First-principles data

Crystal	Space group	Case	Theory	Remark	Ionization potential [eV]
BaMgH4(010) surface	Cmcm, orthorhombic	terminated by 2 H, with Ba beneath, from the bulk band edges	HSE06	-	5.28
Cs2PdH4(201) surface	P42/mnm, tetragonal	H-terminated, with half a layer of Cs, H and Pd beneath, from the bulk band edges	r2SCAN+rVV10	-	4.40
tetragonal strontium zirconate(001) surface	I4/mcm, tetragonal	ZrO2-terminated, with SrO beneath, from the bulk band edges	HSE06	-	6.11
SrCr2O4(011) surface	Pmmn, orthorhombic	terminated by half a layer of O, with Sr beneath, from the bulk band edges	r2SCAN+U	-	4.61
stannite-type CFTSe(101) surface	-	Se-terminated, with Cu beneath, from the bulk band edges	HSE06	-	6.13
Ba2SrBN3	P4/mmm	(100) surface, ending in half a plane of Ba2N over SrBN2, from the bulk band edges	r²SCAN	The ionisation energy lies outside the usual range, so it may be wrong	1.37
CaZn7O8	P3m1	(11-20) surface, ending in half a plane of Zn4O2 over O, from the bulk band edges	HSE06	-	6.41
CoF2	Fm-3m	(331) surface, ending in F over Co, from the bulk band edges	r2SCAN+U	-	7.23